Simulation summary

Crystal	Space group	System	Theory	Result
barium pyrovanadate	#2	point defect Sb_O	the study of a defect (r²SCAN, along one configuration coordinate)	width of the defect's emission band at half its height, at 300 K 0.54 eV; defect's Huang-Rhys factor 13.7
Cu2HgSiS4	#31	point defect Fe_Cu	the study of a defect (r²SCAN, along one configuration coordinate)	width of the defect's emission band at half its height, at 300 K 0.21 eV